We ran GGA-PBEsol on Ca substituting for Pd in TaPd in P4/nmm (1 in 16) and found that its density of states N(E) averaged over approximately EF ± 0.4 eV is 0.734 states/eV per atom.
We ran DFT-LDA on the (001) surface plane of Zr₂NiGe₂ in #12 (thickness t = 8.5 Å) (remark: doubtful: it includes the strain energy of another functional's geometry) and found that its γ_surf is 2.04 J/m^2.